DFT results

Compound  Symmetry  Method  Result
Cs8Au3Br4Cl  R-3m  r2SCAN+rVV10  V_zz(Cl) 0.04 ×10²¹ V/m²; asymmetry parameter of the electric field gradient at Cl 0.00; magnitude of e²qQ/h at the Cl site 0.080 MHz; Cl NQR frequency ν_NQR (highest line) 0.040 MHz
Ag3TaTe4  P-43m  r2SCAN+rVV10  V_zz(Ag) -4.10 ×10²¹ V/m²; asymmetry parameter of the electric field gradient at Ag 0.00; V_zz(Ta) 0.00 ×10²¹ V/m²; V_zz(Te) -6.59 ×10²¹ V/m²; asymmetry parameter of the electric field gradient at Te 0.00
Sc2MgInN  P4/mmm  r2SCAN  V_zz(Sc) -7.14 ×10²¹ V/m²; asymmetry parameter of the electric field gradient at Sc 0.25; magnitude of e²qQ/h at the Sc site 38.0 MHz; Sc NQR frequency ν_NQR (highest line) 8.09 MHz; V_zz(Mg) -2.26 ×10²¹ V/m²; asymmetry parameter of the electric field gradient at Mg 0.00
triclinic ScPSe2S2  #2  r2SCAN+rVV10  V_zz(Sc) -1.68 ×10²¹ V/m²; asymmetry parameter of the electric field gradient at Sc 0.62; magnitude of e²qQ/h at the Sc site 8.93 MHz; Sc NQR frequency ν_NQR (highest line) 1.84 MHz; V_zz(P) -1.53 ×10²¹ V/m²; asymmetry parameter of the electric field gradient at P 0.38
Ba2PdGa3Al4  P-4m2  r2SCAN  V_zz(Ba) -2.58 ×10²¹ V/m²; asymmetry parameter of the electric field gradient at Ba 0.70; magnitude of e²qQ/h at the Ba site 14.7 MHz; Ba NQR frequency ν_NQR (highest line) 7.94 MHz; V_zz(Pd) 1.21 ×10²¹ V/m²; asymmetry parameter of the electric field gradient at Pd 0.00
orthorhombic Ba2AuF6  #64  r2SCAN  V_zz(Ba) 5.20 ×10²¹ V/m²; asymmetry parameter of the electric field gradient at Ba 0.59; magnitude of e²qQ/h at the Ba site 29.7 MHz; Ba NQR frequency ν_NQR (highest line) 15.7 MHz
orthorhombic NiV2Te5  #63  r2SCAN+rVV10  V_zz(Ni) -1.68 ×10²¹ V/m²; asymmetry parameter of the electric field gradient at Ni 0.85; magnitude of e²qQ/h at the Ni site 6.56 MHz; Ni NQR frequency ν_NQR (highest line) 3.66 MHz; V_zz(V) 3.17 ×10²¹ V/m²; asymmetry parameter of the electric field gradient at V 0.17
CuMg2GaS4  I-42m  r2SCAN  V_zz(Cu) 2.08 ×10²¹ V/m²; asymmetry parameter of the electric field gradient at Cu 0.00; magnitude of e²qQ/h at the Cu site 11.1 MHz; Cu NQR frequency ν_NQR (highest line) 5.54 MHz; V_zz(Mg) -0.38 ×10²¹ V/m²; asymmetry parameter of the electric field gradient at Mg 0.00
monoclinic Na3Sr2PaS6  #12  r2SCAN+rVV10  V_zz(Sr) 2.72 ×10²¹ V/m²; asymmetry parameter of the electric field gradient at Sr 0.20; magnitude of e²qQ/h at the Sr site 20.1 MHz; Sr NQR frequency ν_NQR (highest line) 3.34 MHz; V_zz(Pa) -4.37 ×10²¹ V/m²; asymmetry parameter of the electric field gradient at Pa 0.40
rhombohedral trinickel carbide  #167  r2SCAN  V_zz(Ni) 4.05 ×10²¹ V/m²; asymmetry parameter of the electric field gradient at Ni 0.57; magnitude of e²qQ/h at the Ni site 15.8 MHz; Ni NQR frequency ν_NQR (highest line) 8.34 MHz; V_zz(C) 0.12 ×10²¹ V/m²; asymmetry parameter of the electric field gradient at C 0.00
tetragonal Ti3Rh2Cu  #123  r2SCAN  V_zz(Cu) 3.78 ×10²¹ V/m²; asymmetry parameter of the electric field gradient at Cu 0.00; magnitude of e²qQ/h at the Cu site 20.1 MHz; Cu NQR frequency ν_NQR (highest line) 10.1 MHz
hexagonal scandium(III) tellurite  #176  r2SCAN  V_zz(Sc) 1.19 ×10²¹ V/m²; asymmetry parameter of the electric field gradient at Sc 0.00; magnitude of e²qQ/h at the Sc site 6.34 MHz; Sc NQR frequency ν_NQR (highest line) 1.36 MHz; V_zz(Te) -45.6 ×10²¹ V/m²; asymmetry parameter of the electric field gradient at Te 0.09
rhombohedral C2PCl9  #166  r2SCAN+rVV10  V_zz(P) -6.65 ×10²¹ V/m²; asymmetry parameter of the electric field gradient at P 0.00
cubic Rb2NaAlH6  #225  r2SCAN  V_zz(Rb) 0.00 ×10²¹ V/m²; V_zz(Na) 0.00 ×10²¹ V/m²; V_zz(Al) 0.00 ×10²¹ V/m²; V_zz(H) 0.59 ×10²¹ V/m²; asymmetry parameter of the electric field gradient at H 0.00; magnitude of e²qQ/h at the H site 0.041 MHz
orthorhombic Pd2Sn  -  r2SCAN  V_zz(Sn) 10.0 ×10²¹ V/m²; asymmetry parameter of the electric field gradient at Sn 0.24
tetragonal V2Ru3In  #123  r2SCAN  V_zz(V) 1.28 ×10²¹ V/m²; asymmetry parameter of the electric field gradient at V 0.00; magnitude of e²qQ/h at the V site 1.61 MHz; V NQR frequency ν_NQR (highest line) 0.344 MHz; V_zz(In) -6.22 ×10²¹ V/m²; asymmetry parameter of the electric field gradient at In 0.00